Computed values

Q: What does r²SCAN+rVV10 give for Rb2BeSe2 (Ibam)?
A: The ΔHf is -1.23 eV atom⁻¹.

Q: What does r²SCAN+rVV10 give for ZnBe2Te3 (Cmc21)?
A: The ΔHf is -0.48 eV atom⁻¹.